DFT (PBEsol) run on Al3SbAs2 in P3m1, under +2.25% shear between [11-20] and [1-100] finished: calculated band gap = 0.6 eV